Calculated properties

| Compound | Space group | System | Functional | Remark | Result |
|---|---|---|---|---|---|
| vacancy-compensated Be-doped Pca2₁ HfO<sub>2</sub>, Be on 3.12% of cation sites and vacancies on 1.56% of O sites | - | film orientation (111), biaxial strain 0%, alloy model: one Hf<sub>31</sub>BeO<sub>63</sub> SQS, domain state: single, tensor axes: 1 = long axis, 3 = P direction from the fluorite reference | DFT-r2SCAN | not checked against measurements | piezoelectric constant e33 -1.62 C/m²; piezoelectric constant e31 -1.83 C/m²; piezoelectric constant e32 -1.52 C/m²; piezoelectric constant e15 -0.25 C/m²; piezoelectric constant e24 0.53 C/m² |
| gas-phase reaction Cr(iPr-amd)3 + H2O → Cr(OH)(iPr-amd)2 + HiPr-amd | - | iPr-amd: N,N'-diisopropylacetamidinato | ωB97M(2)//PBE0-D3(BJ) | not checked against measurements | reaction enthalpy at 298 K 73.8 kJ/mol |
| InGaZnO<sub>4</sub> (amorphous, initially bare) after 2-for-1 substitution of Br for O at 1.7 O sites per square nanometer | - | removal of one surface atom as GaBr3(g), simulation cell with a 1.16 nm² cross-section parallel to the surface | r2SCAN+rVV10 | not checked against measurements; an upper bound; one patch of a glass that a learned potential made | removal energy (at the easiest site found, with any ligands taken from the surface) 5.30 eV |
| α-Al2O3 | R-3c | interstitial C, net spin 1 μB at charge +3 and 0 μB at charge +2 | DFT-r2SCAN | the same atoms are lower as another defect; such values missed their lab check | relaxation energy (charge +3, from the geometry of charge +2) 2.17 eV; Huang Rhys factor (charge +3, from the geometry of charge +2) 46; effective phonon energy (charge +3, along the +3/+2 configuration coordinate) 42 meV; relaxation energy (charge +2, from the geometry of charge +3) 2.68 eV; Huang Rhys factor (charge +2, from the geometry of charge +3) 45; effective phonon energy (charge +2, along the +3/+2 configuration coordinate) 55 meV |